DFT results

europium thiosilicate (P2$_1$/m)
functional: r²SCAN
electron density-of-states effective mass: 0.42 m_0
N$_c$ at 300 K: 6.8e+18 cm⁻³
energy distance to the next-lowest conduction band with the same spin orientation: 0.71 eV
separation between the spin-up and spin-down conduction band minima: 0.48 eV
m*$_{DOS}$,h: 15 m_0
N$_V$ (300 K): 1.5e+21 cm⁻³

Na$_2$MgTeS$_4$ (Imma)
functional: r²SCAN
electron density-of-states effective mass: 0.58 m_0
N$_c$ at 300 K: 1.1e+19 cm⁻³
energy separation between the two lowest conduction bands: 0.99 eV
hole effective mass m$_p$*: 0.82 m_0
m*$_{DOS}$,h: 1.0 m_0
N$_V$ (300 K): 2.5e+19 cm⁻³

Rb$_3$Ce(PO$_4$)$_2$ (P$\bar{3}$m1)
functional: r²SCAN+U
electron density-of-states effective mass: 16 m_0
N$_c$ at 300 K: 1.6e+21 cm⁻³
energy distance to the next-lowest conduction band with the same spin orientation: 0.00 eV
separation between the spin-up and spin-down conduction band minima: 0.80 eV
m*$_{DOS}$,h: 28 m_0
N$_V$ (300 K): 3.7e+21 cm⁻³

Na$_2$Cu$_2$PoO$_6$ (C2/m)
functional: r²SCAN
electron density-of-states effective mass: 0.74 m_0
N$_c$ at 300 K: 1.6e+19 cm⁻³
energy distance to the next-lowest conduction band with the same spin orientation: 0.47 eV
hole effective mass m$_p$*: 13 m_0
m*$_{DOS}$,h: 13 m_0
N$_V$ (300 K): 1.2e+21 cm⁻³

KBa$_2$P$_5$O$_{15}$ (Pc)
functional: r²SCAN
electron density-of-states effective mass: 0.53 m_0
N$_c$ at 300 K: 9.8e+18 cm⁻³
energy separation between the two lowest conduction bands: 0.92 eV
hole effective mass m$_p$*: 31 m_0
m*$_{DOS}$,h: 13 m_0
N$_V$ (300 K): 1.1e+21 cm⁻³

Rb2Ca(SeO3)2 (R-3m)
functional: r²SCAN
electron density-of-states effective mass: 7.7 m_0
N$_c$ at 300 K: 5.4e+20 cm⁻³
energy separation between the two lowest conduction bands: 0.26 eV
hole effective mass m$_p$*: 5.2 m_0
m*$_{DOS}$,h: 14 m_0
N$_V$ (300 K): 1.3e+21 cm⁻³

Cs$_3$O(NO$_2$) (I4cm)
functional: r²SCAN
electron density-of-states effective mass: 16 m_0
N$_c$ at 300 K: 1.6e+21 cm⁻³
energy separation between the two lowest conduction bands: 0.00 eV
hole effective mass m$_p$*: 1.4 m_0
m*$_{DOS}$,h: 5.4 m_0
N$_V$ (300 K): 3.2e+20 cm⁻³

K$_2$Cr$_2$AsSe$_6$ (C2/m)
functional: r²SCAN+rVV10
electron density-of-states effective mass: 2.6 m_0
N$_c$ at 300 K: 1e+20 cm⁻³
energy distance to the next-lowest conduction band with the same spin orientation: 1.01 eV
separation between the spin-up and spin-down conduction band minima: 1.75 eV
hole effective mass m$_p$*: 0.99 m_0
m*$_{DOS}$,h: 2.4 m_0

lithium hexahydroaluminate (P2$_1$/c)
functional: r²SCAN
electron density-of-states effective mass: 0.83 m_0
N$_c$ at 300 K: 1.9e+19 cm⁻³
energy separation between the two lowest conduction bands: 0.26 eV
hole effective mass m$_p$*: 2.2 m_0
m*$_{DOS}$,h: 4.8 m_0
N$_V$ (300 K): 2.7e+20 cm⁻³

C$_{22}$H$_{26}$Cl$_2$N$_6$Pd (P$\bar{1}$)
functional: r²SCAN+rVV10
electron density-of-states effective mass: 11 m_0
N$_c$ at 300 K: 8.7e+20 cm⁻³
energy separation between the two lowest conduction bands: 0.03 eV
hole effective mass m$_p$*: 19 m_0
m*$_{DOS}$,h: 13 m_0
N$_V$ (300 K): 1.1e+21 cm⁻³

Sm3AgSiS7 (P63)
functional: r²SCAN
electron density-of-states effective mass: 1.6 m_0
N$_c$ at 300 K: 4.9e+19 cm⁻³
energy separation between the two lowest conduction bands: 0.53 eV
hole effective mass m$_p$*: 1.3 m_0
m*$_{DOS}$,h: 2.1 m_0
N$_V$ (300 K): 7.7e+19 cm⁻³

NaTe$_3$ (sodium telluride) (P$\bar{3}$c1)
functional: r²SCAN+rVV10
electron density-of-states effective mass: 1.4 m_0
N$_c$ at 300 K: 4.4e+19 cm⁻³
energy separation between the two lowest conduction bands: 0.00 eV
hole effective mass m$_p$*: 0.77 m_0
m*$_{DOS}$,h: 2.1 m_0
N$_V$ (300 K): 7.6e+19 cm⁻³

Cs$_3$KMg$_2$Cl$_8$ (cesium potassium magnesium chloride) (P$\bar{3}$m1)
functional: r²SCAN+rVV10
electron density-of-states effective mass: 0.43 m_0
N$_c$ at 300 K: 7.1e+18 cm⁻³
energy separation between the two lowest conduction bands: 1.31 eV
m*$_{DOS}$,h: 26 m_0
N$_V$ (300 K): 3.2e+21 cm⁻³
energy offset between the first and second valence bands: 0.00 eV

Li$_2$Mg$_2$TeO$_6$ (C2/m)
functional: r²SCAN
electron density-of-states effective mass: 0.59 m_0
N$_c$ at 300 K: 1.1e+19 cm⁻³
energy separation between the two lowest conduction bands: 3.53 eV
hole effective mass m$_p$*: 2.6 m_0
m*$_{DOS}$,h: 3.3 m_0
N$_V$ (300 K): 1.5e+20 cm⁻³

Zn2SnSiP4 (I-4)
functional: r²SCAN
electron density-of-states effective mass: 0.45 m_0
N$_c$ at 300 K: 7.6e+18 cm⁻³
energy separation between the two lowest conduction bands: 0.22 eV
hole effective mass m$_p$*: 0.45 m_0
m*$_{DOS}$,h: 1.1 m_0
N$_V$ (300 K): 3.1e+19 cm⁻³

C$_{16}$H$_{36}$N$_4$NiO$_4$P$_2$S$_4$ (P$\bar{1}$)
functional: r²SCAN+rVV10
electron density-of-states effective mass: 8.5 m_0
N$_c$ at 300 K: 6.2e+20 cm⁻³
energy separation between the two lowest conduction bands: 1.54 eV
m*$_{DOS}$,h: 22 m_0
N$_V$ (300 K): 2.7e+21 cm⁻³
energy offset between the first and second valence bands: 0.18 eV

LiCuCoF$_6$ (lithium copper cobalt fluoride) (P4$_2$nm)
functional: r²SCAN+U
electron density-of-states effective mass: 18 m_0
N$_c$ at 300 K: 1.9e+21 cm⁻³
energy distance to the next-lowest conduction band with the same spin orientation: 0.00 eV
m*$_{DOS}$,h: 46 m_0
N$_V$ (300 K): 7.7e+21 cm⁻³
spacing between the uppermost valence band and the next one of like spin: 0.00 eV

zinc(II) sulfide (P3m1)
functional: r²SCAN
electron density-of-states effective mass: 0.20 m_0
N$_c$ at 300 K: 2.3e+18 cm⁻³
energy separation between the two lowest conduction bands: 0.01 eV
hole effective mass m$_p$*: 1.3 m_0
m*$_{DOS}$,h: 1.8 m_0
N$_V$ (300 K): 6.3e+19 cm⁻³
experiment: ZnS (phase not stated): hole mass = 0.58 m_e (300 K, zincblende and wurtzite not distinguished)

Sn2GeF6 (P-1)
functional: r²SCAN
electron density-of-states effective mass: 1.4 m_0
N$_c$ at 300 K: 4.1e+19 cm⁻³
energy separation between the two lowest conduction bands: 0.43 eV
hole effective mass m$_p$*: 2.1 m_0
m*$_{DOS}$,h: 3.5 m_0
N$_V$ (300 K): 1.6e+20 cm⁻³

Rb$_2$LaNdS$_4$ (rubidium lanthanum neodymium sulfide) (P2/m)
functional: r²SCAN+rVV10
electron density-of-states effective mass: 0.99 m_0
N$_c$ at 300 K: 2.5e+19 cm⁻³
energy separation between the two lowest conduction bands: 0.04 eV
hole effective mass m$_p$*: 1.2 m_0
m*$_{DOS}$,h: 2.1 m_0
N$_V$ (300 K): 7.5e+19 cm⁻³

titania (Pnma)
functional: r²SCAN
electron density-of-states effective mass: 3.3 m_0
N$_c$ at 300 K: 1.5e+20 cm⁻³
energy separation between the two lowest conduction bands: 0.00 eV
hole effective mass m$_p$*: 2.2 m_0
m*$_{DOS}$,h: 2.1 m_0
N$_V$ (300 K): 7.8e+19 cm⁻³
experiment: TiO2 (anatase, I41/amd): hole mass = 0.8 m_e

CsKBr$_2$F$_2$ (I4mm)
functional: r²SCAN+rVV10
electron density-of-states effective mass: 1.7 m_0
N$_c$ at 300 K: 5.6e+19 cm⁻³
energy separation between the two lowest conduction bands: 2.74 eV
hole effective mass m$_p$*: 2.3 m_0
m*$_{DOS}$,h: 8.1 m_0
N$_V$ (300 K): 5.8e+20 cm⁻³

HoAsO4 (I41/amd)
functional: r²SCAN
electron density-of-states effective mass: 0.46 m_0
N$_c$ at 300 K: 7.7e+18 cm⁻³
energy separation between the two lowest conduction bands: 1.95 eV
hole effective mass m$_p$*: 3.1 m_0
m*$_{DOS}$,h: 5.4 m_0
N$_V$ (300 K): 3.2e+20 cm⁻³

hexagonal LiZnSb (P63mc)
functional: r²SCAN
electron density-of-states effective mass: 0.93 m_0
N$_c$ at 300 K: 2.2e+19 cm⁻³
energy separation between the two lowest conduction bands: 0.16 eV
hole effective mass m$_p$*: 0.24 m_0
m*$_{DOS}$,h: 0.50 m_0
N$_V$ (300 K): 8.7e+18 cm⁻³